DFT results

r²SCAN gives NaLaCo4B4 in P4/mmm an energy of formation of -0.2 eV/atom.
r²SCAN+D3 predicts that BeCH4Cl2 in Ama2 has an energy of formation of -0.8 eV/atom.
r²SCAN predicts that tetragonal Ba1 In3 Mg1 in I-4m2, No. 119 has an energy of formation of -0.5 eV/atom.
r²SCAN gives orthorhombic N3 Nb2 in Immm, No. 71 an energy of formation of -1.1 eV/atom.
r²SCAN predicts that tetragonal Ag1 Ga1 Ni3 Pt2 Te2 in I4mm, No. 107 has an energy of formation of -0.2 eV/atom.
r²SCAN+rVV10 predicts that delafossite AgRhO2 in R-3m has an energy of formation of -0.7 eV/atom.
r²SCAN predicts that rhombohedral As2 Au3 Na3 in R-3m, No. 166 has an energy of formation of -0.5 eV/atom.
r²SCAN gives orthorhombic Na1 Rh1 Sn2 in Cmcm, No. 63 an energy of formation of -0.4 eV/atom.
r²SCAN predicts that Pt2TiGa in I4/mmm has an energy of formation of -0.9 eV/atom.
r²SCAN predicts that orthorhombic In2 Li1 O6 Sb1 in Pmn21, No. 31 has an energy of formation of -1.9 eV/atom.
r²SCAN gives monoclinic Ga1 Lu1 O4 Zn1 in P2/m, No. 10 an energy of formation of -2.6 eV/atom.
r²SCAN gives rammelsbergite (NiAs2) an energy of formation of -0.3 eV/atom.
r²SCAN+rVV10 gives orthorhombic F2 H2 O2 Si1 in Pbca, No. 61 an energy of formation of -2.4 eV/atom.
r²SCAN predicts that BiAlO3 in R3m has an energy of formation of -2.3 eV/atom.
r²SCAN+rVV10 predicts that orthorhombic As1 Cs1 Li2 in Pmmn, No. 59 has an energy of formation of -0.7 eV/atom.
r²SCAN gives AcCuO2 in R-3m an energy of formation of -2.5 eV/atom.
r²SCAN predicts that rhombohedral H5 Hf1 Mg1 Na1 in R3m, No. 160 has an energy of formation of -0.3 eV/atom.
GGA-PBE gives tetragonal Bi1 Y1 Zr1 in I4/mmm, No. 139 an energy of formation of -0.6 eV/atom.
r²SCAN predicts that rhombohedral O9 Sr3 W2 in R-3c, No. 167 has an energy of formation of -2.9 eV/atom.
r²SCAN+rVV10 predicts that orthorhombic Al1 Tc1 Th1 in Imma, No. 74 has an energy of formation of -0.4 eV/atom.
In experiments on B1 F4 Li1 (orthorhombic), the formation enthalpy is -1876 kJ/mol (298.15 K). r²SCAN gives orthorhombic B1 F4 Li1 in Pna21, No. 33 an energy of formation of -3.2 eV/atom.
r²SCAN+rVV10 predicts that tetragonal Be1 Si1 Th1 in P4/nmm, No. 129 has an energy of formation of -0.4 eV/atom.
r²SCAN predicts that hexagonal Ca1 Pt2 Si1 in P6222, No. 180 has an energy of formation of -1.1 eV/atom.
r²SCAN gives triclinic Ca1 Er4 Sn4 Te11 in P-1, No. 2 an energy of formation of -1.1 eV/atom.
Experiment gives Li2WO4 (R-3) a formation enthalpy of -1603 kJ/mol. r²SCAN predicts that Li2WO4 in I-4 has an energy of formation of -2.4 eV/atom.
HSE06+D3 predicts that tetragonal I1 Lu1 O1 in P4/nmm, No. 129 has an energy of formation of -2.9 eV/atom.
In experiments on B4 Th1 (P4/mbm), the formation enthalpy is -217 kJ/mol (298 K). r²SCAN predicts that tetragonal B4 Th1 in P4/mbm, No. 127 has an energy of formation of -0.7 eV/atom.
r²SCAN gives tetragonal Ce1 Ge1 N1 Rh1 in P4/nmm, No. 129 an energy of formation of -1.2 eV/atom.
r²SCAN gives tetragonal B1 Cl1 Li4 N2 in P4/mmm, No. 123 an energy of formation of -1.2 eV/atom.
r²SCAN predicts that hexagonal Pd1 Pr1 Sb1 in P-6m2, No. 187 has an energy of formation of -1.2 eV/atom.
r²SCAN+rVV10 predicts that Th5SiSb3 in P63/mcm has an energy of formation of -1.0 eV/atom.
r²SCAN predicts that tetragonal B1 Cu2 Ga1 Se4 in I-4, No. 82 has an energy of formation of -0.4 eV/atom.